Simulation summary

According to r2SCAN, tetragonal HfO2(101) (14.6 Å film) has a computed min. direct gap of 4.923 eV. Measurements on bulk HfO2 (phase not stated) find a smallest direct gap of 5.9 eV.
At the HSE06 level, orthorhombic CdZn4S2Se3(100) (Imm2) (5.9 Å film) shows a computed min. direct gap of 2.834 eV.